Compound	Space group	Case	Functional	Result
SrCaHfZrO6	F-43m	at 6 GPa	DFT (r2SCAN)	lattice constant a 8.133 Å; density 6.092 g/cm³; mean distance to the nearest neighbour 2.195 Å; shortest distance from Hf to its first shell of neighbours 2.023 Å; longest distance from Hf to its first shell of neighbours 2.023 Å; change in volume -3.164 %
ordered Al0.75Ga0.25Te	I422, #97	pressure: 6 GPa	DFT (PBEsol)	change in volume -12.78 %